Calculated properties

the reaction SiH3OC(CH3)(CHC(CH3)(O))* → SiH2OC(CH3)(CHC(CH3)(O))* + H* on Mo(321) by harmonic transition-state theory on RPBE//rev-vdW-DF2 (remark: it probably has a faster way to split) → log10 of the reverse rate constant in s⁻¹ at 300 °C, per site at unit coverages -0.3, log10 of the fraction of gas-phase collisions with the surface that lead to reaction at 300 °C 0.0